Calculated properties

Formula; Symmetry; Case; Method; Result; experimental value
NiSi3P4; I-42m; biaxial ε∥ = -4.5%, (001) plane; GGA-PBEsol; "lattice constant a 4.930 Å; lattice constant c 10.81 Å; density 3.373 g/cm³; mean distance to the nearest neighbour 2.162 Å; shortest distance from Si to its first shell of neighbours 2.226 Å; longest distance from Si to its first shell of neighbours 2.242 Å"; unstrained NiSi3P4 (I-42m): a = 5.16, c = 10.35 Å
Li8Se3O; Pm-3m; -; GGA-PBEsol; bulk modulus 41 GPa; -